Simulation summary

Formula  System  Functional  Remark  Result
Ru(0001) slab with H adatoms in threefold fcc sites at full monolayer coverage  Ta atom (in C16H40N4Ta, which has no bond to the surface; bonded to 4 N) of reacted Ta(NtBu)(NEt2)3 (turned into C16H40N4Ta (with H from the slab, with no bond to the surface)), coverage 0.63 per nm²  RPBE ΔSCF on r2SCAN+rVV10 geometries  its lab check passed, but had no case like this; its calibration, in a metal, may not carry over; other products may be lower; a charge-transfer final state, so the main line may lie higher; less sure for a transition metal in a compound  Ta 4f7/2 binding energy (referenced to the Fermi level, calibrated to one measured line) 24.63 eV
adsorbate-free cubic-phase TaN(100) with structural distortion  surface Ta atom (bonded to 5 N, and to S of the adsorbate; 0.7 Å below the adsorbate-free surface's top heavy atom) beside intact adsorbed thiophene, coverage 0.65 per nm²  r2SCAN ΔSCF on r2SCAN+rVV10 geometries  its lab check passed, but had no case like this; the thin slab distorts; the surface is metastable, as it has a lower form; the slab is probably too thin, so it may be 0.4 eV off; its calibration, in a metal, may not carry over  Ta 4f7/2 binding energy (referenced to the Fermi level, calibrated to one measured line) 23.90 eV
bare Ta(110)  surface Ta atom (bonded to H and 10 Ta, and to C of the adsorbate; 0.2 Å above the adsorbate-free surface's top heavy atom; one of 2 alike) beside reacted Ru(EtCp)2 (split into C14H17Ru (on Ta) and H (on Ta)), coverage 0.81 per nm²  RPBE ΔSCF on r2SCAN+rVV10 geometries  its lab check passed, but had no case like this; other products may be lower  Ta 4f7/2 binding energy (referenced to the Fermi level, calibrated to one measured line) 22.03 eV; XPS chemical shift of Ta 4f7/2 from the substrate component 0.47 eV